Computed values

PBEsol gives ordered ScSe₀.₈S₀.₂ (Immm, no. 71) a D(E) averaged from about 0.4 eV below to about 0.4 eV above EF of 0.596 states/eV per atom.

r2SCAN+SOC predicts that neutral boron in an interstitial position (Bᵢ) in AlPt₆Sc (P4/mmm, no. 123) (32-atom host supercell) has a D(E) averaged from about 0.4 eV below to about 0.4 eV above EF of 0.470 states/eV per atom.